r²SCAN+rVV10 gives BaSr2Ni (Cmcm) a density of states at the Fermi energy of 0.53 per eV per atom.

r2SCAN meta-GGA predicts that Ba<sub>2</sub>Au<sub>6</sub>InGa (C2/m) has a density of states at the Fermi energy of 0.34 per eV per atom.

r2SCAN meta-GGA predicts that Ti2MnNiRh2Al2 (P-4m2) has a density of states at the Fermi energy of 0.36 per eV per atom.

r2SCAN meta-GGA gives TiPo (P63/mmc) a density of states at the Fermi energy of 0.69 per eV per atom.